Relaxed structures from a DFT study of these cases:
- bulk polar (Pca21) Hf0.5Zr0.5O2; ordered alloy, stress-free
- bulk fcc Ir; stress-free
- a shorted capacitor of polar (Pca21) Hf0.5Zr0.5O2 (111) between Ir(111) electrodes; 6 cation planes thick, ordered alloy, fcc Ir strained to fit the film, abrupt single-domain model

They can include metastable forms, forms that only their symmetry keeps from distorting, and reference structures, such as a clean host or a free molecule. Many lattices were held, and may come from another functional. Learned potentials proposed many of the starting structures, and made any amorphous part.

A periodic stack of film and electrode (12 Hf, 35 Ir, 50 O and 12 Zr atoms), relaxed in r2SCAN+rVV10 with its third lattice vector free:
109
Lattice="-3.4862 6.227 0 -7.2698 0 0 -0.056 -3.1897 29.5344" pbc="T T T"
Hf -8.985 3.224 0.174
O -3.463 1.992 0.496
O -9.095 5.312 0.909
O -7.005 3.048 0.963
O -0.694 0.406 1.636
O -4.613 3.749 1.889
O -3.37 -0.033 2.042
O -9.165 3.193 2.286
O -5.506 1.16 2.717
Hf -3.573 2.013 2.738
Zr -7.31 2.086 2.864
Zr -8.701 5.253 2.981
Hf -5.194 5.337 3.059
O -6.948 4.098 3.487
O -1.791 1.179 3.774
O -3.261 5.117 3.846
O -4.141 2.531 4.603
O -4.606 -0.38 4.92
O -6.86 2.099 5.032
O -5.376 5.316 5.193
O -8.994 3.292 5.623
Hf -7.043 4.13 5.709
Zr -3.539 4.203 5.816
Zr -1.434 1.157 5.903
Hf -5.193 1.239 6.008
O -6.962 -0.013 6.418
O -5.265 3.316 6.736
O -3.247 1.022 6.803
O -7.632 4.65 7.565
O -8.088 1.747 7.851
O -3.073 4.216 7.974
O -5.376 1.21 8.135
O -1.722 -0.817 8.567
Hf -7.048 0.023 8.646
Zr -3.54 0.093 8.767
Zr -4.906 3.275 8.856
Hf -8.681 3.362 8.957
O -3.167 2.107 9.372
O -5.273 -0.797 9.687
O -6.729 3.169 9.744
O -7.642 0.534 10.505
O -4.298 3.878 10.803
O -3.064 0.085 10.921
O -8.859 3.334 11.089
O -5.183 1.304 11.394
Hf -3.271 2.14 11.595
Zr -7.008 2.2 11.66
Zr -4.902 -0.821 11.814
Hf -1.424 -0.758 11.919
O -6.653 4.238 12.375
O -8.765 1.315 12.631
O -6.742 -0.89 12.715
O -3.889 2.709 13.429
O -4.285 -0.106 13.724
O -6.441 2.081 13.672
O -1.594 -0.783 14.07
O -8.642 3.525 14.194
Zr -10.437 4.347 14.586
Hf -6.746 4.253 14.551
Zr -8.303 1.334 14.677
Hf -4.902 1.414 14.924
O -6.772 0.052 15.474
O -2.807 1.541 15.615
O -4.716 3.463 15.648
O -6.984 2.565 15.848
O -4.217 -0.928 16.189
Ir -7.479 -0.129 17.638
Ir -5.469 -1.899 17.707
Ir -2.331 1.65 17.667
Ir -4.35 3.456 17.691
Ir -2.873 -1.002 17.779
Ir -4.893 0.772 17.799
Ir -6.95 2.536 17.807
Ir -10.022 3.161 19.836
Ir -1.286 -1.285 19.852
Ir -8.021 1.351 19.874
Ir -5.36 2.239 19.896
Ir -5.971 -0.431 19.95
Ir -3.309 0.478 19.973
Ir -7.395 4.018 19.953
Ir -7.014 -1.612 22.136
Ir -4.401 -0.702 22.139
Ir -1.781 0.176 22.146
Ir -6.432 1.067 22.131
Ir -8.465 2.842 22.112
Ir -5.839 3.741 22.12
Ir -3.826 1.95 22.155
Ir -5.454 -1.881 24.28
Ir -2.831 -0.978 24.4
Ir -7.518 -0.118 24.355
Ir -4.877 0.795 24.377
Ir -9.533 1.675 24.352
Ir -6.916 2.556 24.353
Ir -4.317 3.455 24.353
Ir -3.933 -2.177 26.501
Ir -5.917 -0.412 26.488
Ir -7.987 1.383 26.488
Ir -9.998 3.194 26.465
Ir -1.285 -1.308 26.573
Ir -3.364 0.507 26.604
Ir -5.409 2.254 26.61
O -7.981 1.298 28.465
O -1.147 -1.553 28.614
O -3.397 0.947 28.709
O -5.721 -2.034 29.028
O -5.575 2.148 28.969
Hf -3.619 2.986 29.323
Zr -5.271 -0.035 29.467
Zr -7.471 3.022 29.482

A periodic stack of film and electrode (12 Hf, 35 Ir, 50 O and 12 Zr atoms), relaxed in r2SCAN+rVV10 with its third lattice vector free:
109
Lattice="-3.4862 6.227 0 -7.2698 0 0 -2.345 0.8067 29.8" pbc="T T T"
Zr -5.157 3.236 0.005
Hf -8.988 3.326 0.062
O -3.408 1.998 0.492
O -7.068 2.989 0.875
O -8.847 5.333 0.941
O -0.643 0.394 1.671
O -4.729 3.649 2.049
O -3.336 0.06 2.162
O -9.18 3.232 2.25
O -5.512 1.163 2.794
Zr -7.285 2.143 2.823
Hf -3.538 2.051 2.767
Zr -8.688 5.284 2.983
Hf -5.181 5.369 3.059
O -6.979 4.131 3.514
O -1.697 1.243 3.81
O -3.247 5.088 3.88
O -4.067 2.498 4.682
O -8.116 5.837 5.005
O -6.825 2.151 5.092
O -5.373 5.347 5.194
O -8.971 3.307 5.73
Hf -7.024 4.16 5.725
Zr -3.508 4.235 5.817
Zr -1.413 1.189 5.902
Hf -5.168 1.265 6.021
O -10.463 6.247 6.467
O -5.217 3.367 6.772
O -3.214 1.006 6.861
O -7.57 4.634 7.641
O -8.093 1.75 7.933
O -3.04 4.256 8.033
O -5.361 1.238 8.161
O -5.182 5.431 8.654
Hf -10.514 6.281 8.671
Zr -6.991 6.347 8.777
Zr -4.894 3.313 8.863
Hf -8.646 3.387 8.971
O -3.176 2.136 9.426
O -8.722 5.482 9.741
O -6.696 3.137 9.825
O -7.599 0.546 10.586
O -4.271 3.911 10.834
O -6.525 6.341 10.982
O -8.829 3.362 11.129
O -5.18 1.31 11.629
Hf -3.238 2.169 11.592
Zr -7.011 2.218 11.72
Zr -8.363 5.408 11.823
Hf -4.842 5.488 11.961
O -6.6 4.239 12.413
O -8.775 1.368 12.703
O -10.162 5.351 12.807
O -3.912 2.828 13.387
O -7.647 6.033 13.785
O -6.603 2.217 13.89
O -5.016 5.518 14.159
O -8.626 3.543 14.455
Hf -6.734 4.289 14.559
Hf -4.879 1.398 14.732
Zr -10.495 4.296 14.727
Zr -8.334 1.309 14.779
O -9.976 6.395 15.352
O -2.977 1.693 15.474
O -5.054 3.402 15.508
Ir -5.873 0.567 17.381
Ir -3.186 1.499 17.509
Ir -7.877 2.395 17.505
Ir -5.253 3.301 17.529
Ir -7.313 5.017 17.479
Ir -9.891 4.178 17.574
Ir -4.666 5.946 17.565
Ir -7.797 6.541 19.635
Ir -8.94 1.205 19.712
Ir -6.316 2.071 19.654
Ir -3.711 2.969 19.686
Ir -8.356 3.878 19.746
Ir -5.76 4.757 19.69
Ir -10.397 5.643 19.757
Ir -7.384 0.946 21.906
Ir -4.777 1.805 21.893
Ir -9.43 2.7 21.939
Ir -6.784 3.604 21.901
Ir -4.202 4.491 21.927
Ir -8.851 5.363 21.93
Ir -6.228 6.266 21.925
Ir -3.238 1.529 24.101
Ir -7.875 2.405 24.104
Ir -5.231 3.312 24.144
Ir -7.302 5.081 24.083
Ir -9.914 4.175 24.206
Ir -11.935 5.953 24.151
Ir -9.34 6.861 24.169
Ir -8.875 1.286 26.258
Ir -6.311 2.101 26.322
Ir -8.362 3.88 26.296
Ir -5.706 4.776 26.338
Ir -7.837 6.584 26.295
Ir -3.675 2.986 26.433
Ir -10.362 5.667 26.404
O -6.216 6.424 27.524
O -6.824 3.622 27.678
O -10.459 5.518 28.426
O -3.561 2.579 28.556
O -8.033 2.004 29.243
O -5.754 5.156 29.503
O -7.998 6.117 29.524
Hf -2.493 0.94 29.555
Zr -6.26 0.849 29.753
